Calculated properties

| crystal | symmetry | method | result |
|---|---|---|---|
| Hf2ZrO6 | Pmn2_1 | r2SCAN | energy above the convex hull of competing phases 39 meV per atom; cohesive energy E_c 7.68 eV atom⁻¹ |
| BaTiS3 | R-3m | r2SCAN | magnetic moment 0.00 Bohr magnetons per atom |